Calculated properties

formula; case; functional; remark; (0/-1) charge transition level above the VBM of 4H-SiC [eV]
S substituting for C, plus added H, near the SiO₂/4H-SiC(112̄0) interface; 2.2 Å into the 4H-SiC from interface 1; HSE; "one site in one model; a metastable level; this method missed its lab check"; 2.63